{"compound": "C11b MoSi2(110)/Cl/C11b MoSi2(110) junction with 11.3 Cl atoms/nm²", "system": "listed from the bottom up, close-packed rows parallel", "method": "LDA + Landauer transport", "remark": "the same calculation in r2SCAN missed its lab check on sharp joins of pure metals; an idealized interface; sensitive to the cell, as the crystal has few channels", "spin-up channel area-specific resistance [fΩ m²]": 176, "spin-down specific resistance [fΩ m²]": 126}
{"compound": "the gas-phase reaction Ti(NiPr2)4 → Ti(NHiPr)(NiPr2)3 + propene", "method": "transition-state theory on ωB97M-V//PBE0-D3(BJ)", "remark": "not checked against measurements", "log10[k∞(200 °C)/s⁻¹]": -18.1, "log10[k∞(300 °C)/s⁻¹]": -12.5, "log10[k∞(400 °C)/s⁻¹]": -8.6}
{"compound": "amorphous InGaZnO4 of low density (4.75 g/cm³)", "system": "Ga atom (with a share of the trapped electrons; neighbours O at 1.94, 1.97 and 1.98 Å; nearest metal Zn at 2.55 Å; 1.5 Å from the defect) at an O vacancy (charge 0; the missing O was bonded to 1 Ga and 2 Zn; nearest metals Ga at 1.5 Å, Zn at 1.7 Å, Zn at 2.8 Å, In at 3.1 Å and Ga at 3.6 Å)", "method": "r2SCAN ΔSCF", "remark": "not checked against measurements; a learned potential made the glass", "Ga 2p core-level shift (CLS) from the mean Ga binding energy in the pristine film [eV]": -0.12}
{"compound": "bare amorphous Al2O3", "system": "Ti atom (in Cl3Ti; bonded to 3 Cl, and to 2 O of the surface) of reacted TiCl4 (split into Cl3Ti (on Al and O) and Cl (on Al)), coverage 0.90 per nm²", "method": "r2SCAN on r2SCAN+rVV10 geometries", "remark": "one small patch, and a learned potential made the glass; other products may be lower; less sure, as electrons probably drifted into a level that the hole pulls down", "atoms-in-molecules (AIM) charge on Ti with the core vacancy present and its charge counted [e]": 1.83, "ΔN_Bader of the adsorbate (core-hole state minus ground state, overestimates charge transfer)": 0.56}
{"compound": "In-Ga-O in the amorphous phase (In:Ga at. ratio 2:1)", "system": "O atom (bonded to 2 In and 2 Ga at 2.00 to 2.17 Å), defect-free, quenched sample 2", "method": "LAK on r2SCAN geometries", "remark": "such values missed their lab check; a learned potential made the glass", "electric quadrupole coupling constant C_Q of the O-17 nucleus [MHz]": 2.43}
{"compound": "diamond cubic Si", "system": "vanadium substitutional, charge -1, spin 1, about Td symmetry, nucleus: Si with 3 Si at 2.34 Å and 1 V at 2.45 Å, 2.45 Å from the atom with the most spin, mean of 4 alike", "method": "DD-PBE0 on HSE06 geometries", "∫(ρ↑ − ρ↓) dV over the atom's Voronoi cell [electrons]": -0.020}
{"compound": "hydroxylated α-cristobalite SiO2(101) with 4.9 single silanols per nm²", "system": "reaction O-SiMe2(NMe2)* + NH2 → O-SiMe2(NMeCH2)* + NH3 (hydrogen abstraction by a radical; following O-H* + SiMe2(NMe2)2 → O-SiMe2(NMe2)* + HNMe2; the grafted Si is bonded to one O of the surface), 1.63 nm² cell", "method": "transition-state theory on RPBE//r2SCAN+rVV10", "remark": "not checked against measurements; depends on whether the radical takes a hydrogen bond", "log10(rate/s⁻¹) per free site from the gas at 1 Torr, 100 °C": 3.5, "log10(rate/s⁻¹) per free site from the gas at 1 Torr, 200 °C": 3.5, "log10(rate/s⁻¹) per free site from the gas at 1 Torr, 300 °C": 3.5, "log10(rate/s⁻¹) per free site from the gas at 1 Torr, 400 °C": 3.5}
{"compound": "elementary step RhH(PF3)* → RhH* + PF3* on Si-terminated RhSi(011) in the MnP structure (b < a < c setting)", "method": "harmonic transition-state theory on RPBE//rev-vdW-DF2", "log10 of the forward rate coefficient in s⁻¹ at 200 °C": -5.5, "log10 of the forward rate coefficient in s⁻¹ at 300 °C": -2.4, "log10 of the forward rate coefficient in s⁻¹ at 400 °C": -0.2, "log₁₀(k_−1/s⁻¹), reverse step, per site with θ = 1 for each reacting adsorbate, T = 300 °C": 4.7}
{"compound": "clean W(110)", "system": "reaction [C5H14NSi]* + Hf(OiPr)4 → OiPr* + [C5H14NSi]Hf(OiPr)3* (Hf(OiPr)4 = tetraisopropoxohafnium) at a full inhibitor layer of (dimethylamino)trimethylsilane (bound by SiMe3(NMe2) → SiC5H14N* + ½ H2; 2.0 per nm²), 1.48 nm² cell", "method": "r2SCAN+rVV10", "Bader charge of the reacting W atom at the transition state [e]": 0.27, "Bader charge of the reacting N atom at the transition state [e]": -1.48, "Bader charge of the reacting Hf atom at the transition state [e]": 2.59, "Bader charge of the reacting O atom at the transition state [e]": -1.23}
{"compound": "reactant complex of the gas-phase protolysis Ni(acac)2 + CH3OH → Ni(CH3O)(acac) + Hacac", "system": "triplet; Hacac: acetylacetone (enol), acac: acetylacetonate", "method": "ωB97X-V", "separation of the hydrogen and oxygen atoms between which the reaction forms a bond [Å]": 2.18, "MBO of the H–O bond that forms in the reaction": 0.02}
{"compound": "interstitial H near the a-HfO2/a-InGa3Zn2O8 interface", "system": "0.9 Å into the amorphous InGa3Zn2O8 from interface 1, bonded to 1 O at charge +1, bonded to 1 O at charge -1", "method": "HISS", "remark": "one site in one model; one charge is only metastable; includes a wider rearrangement of the stack; the H stays a proton, with its electrons on the stack's own atoms; the same calculation in HSE06 missed its lab check", "(+1/0) charge transition level above the a-InGa3Zn2O8 VBM [eV]": 5.93}
{"compound": "gas-phase dissociative electron attachment e⁻ + SeMe(iPr) → SeMe + iPr⁻", "method": "B2GP-PLYP-D3(BJ)//ωB97X-D3(BJ)", "remark": "not checked against measurements", "thermodynamic energy threshold E_thr at 0 K [eV]": 2.81}